Computed values

tetragonal AlInP2(100) [zincblende (110)] on rhombohedral BaTiO3(11-20); r2SCAN+rVV10 with HSE06 band edges; valence band lineup (film measured from the substrate): 3.44 eV; conduction band lineup (film measured from the substrate): 1.96 eV
hexagonal WSe2(0001) on foordite SnNb2O6(100); r2SCAN+rVV10 with HSE06 band edges; valence band lineup (film measured from the substrate): 0.56 eV; conduction band lineup (film measured from the substrate): -0.51 eV
β-Ba2TiO4(10-1) on cubic CsF(110); r2SCAN+rVV10 with HSE06 band edges; valence band lineup (film measured from the substrate): 2.39 eV; conduction band lineup (film measured from the substrate): 0.81 eV
trigonal SnS2(0001) on orthorhombic BaCO3(001); r2SCAN+rVV10 with HSE06 band edges; valence band lineup (film measured from the substrate): -0.90 eV; conduction band lineup (film measured from the substrate): -4.88 eV
chalcopyrite MgGeAs2(110) on cubic GaAs(110); r2SCAN+rVV10 with HSE06 band edges (remark: not checked against measurements); valence band lineup (film measured from the substrate): -0.33 eV; conduction band lineup (film measured from the substrate): -0.12 eV
cubic BeSe(110) on trigonal Rb2PtC2(10-10); r2SCAN+rVV10 with HSE06 band edges; valence band lineup (film measured from the substrate): -3.22 eV; conduction band lineup (film measured from the substrate): -1.37 eV
monoclinic TiS3(001) on rhombohedral AlF3(11-20); r2SCAN+rVV10 with HSE06 band edges; valence band lineup (film measured from the substrate): 7.93 eV; conduction band lineup (film measured from the substrate): -1.73 eV
tetragonal InGaAs2(100) [zincblende (110)] on cubic CuI(110); r2SCAN+rVV10 (remark: not checked against measurements); valence band lineup (film measured from the substrate): -0.26 eV; conduction band lineup (film measured from the substrate): -1.55 eV
hexagonal InN(11-20) on cubic GaAs(110); HSE (remark: this method missed its lab check); valence band lineup (film measured from the substrate): -0.84 eV; conduction band lineup (film measured from the substrate): -1.50 eV [expt.: the interface of InN with GaAs: valence band offset = 0.94 eV (in size, (111) face, InN on GaAs(111), type II, photoemission), conduction band offset = 1.66 eV (in size, (111) face, InN on GaAs(111), type II, photoemission)]
monoclinic Y2GeO5(10-1) on monoclinic V2O5(001); r2SCAN+rVV10 with HSE06 band edges; valence band lineup (film measured from the substrate): 1.56 eV; conduction band lineup (film measured from the substrate): 4.59 eV
trigonal Pr2O2Se(0001) on monoclinic Te2O5(001); r2SCAN+rVV10 with HSE06 band edges (remark: 4f levels left out); valence band lineup (film measured from the substrate): 2.04 eV; conduction band lineup (film measured from the substrate): 1.70 eV
tetragonal BaO2(001) on cubic BaSnO3(100); r2SCAN+rVV10 with HSE06 band edges; valence band lineup (film measured from the substrate): 0.69 eV; conduction band lineup (film measured from the substrate): 1.97 eV
chalcopyrite MgGeP2(110) on tetragonal ZnSiAs2(110); HSE (remark: not checked against measurements); valence band lineup (film measured from the substrate): -0.65 eV; conduction band lineup (film measured from the substrate): -0.26 eV
monoclinic HfZrO4(001) [ferroelectric hafnia (100)] on ferroelectric orthorhombic HfO2(100); r2SCAN+rVV10 with HSE06 band edges; valence band lineup (film measured from the substrate): 0.08 eV; conduction band lineup (film measured from the substrate): -0.24 eV
cubic GaSb(100) on cubic CdSe(100), coincidence cell 3; r2SCAN+rVV10 with dielectric-dependent hybrid r2SCAN band edges; valence band lineup (film measured from the substrate): 1.35 eV
hexagonal CuAlO2(10-10) on cubic Ge(100); r2SCAN+rVV10 with HSE06 band edges; valence band lineup (film measured from the substrate): -1.97 eV; conduction band lineup (film measured from the substrate): 0.87 eV